Simulation summary

formula & symmetry & method & net spin moment [μB per atom] \\
\hline
SrSI & C2/m & r2SCAN+rVV10 & 0.00 \\
NaTi2SbO6 & P4mm & r2SCAN & 0.00 \\
AlCa2Pt2 & Fdd2, no. 43 & r2SCAN & 0.00 \\
O32RhSc15Zn8 & R-3m, no. 166 & HSE06 & 0.00 \\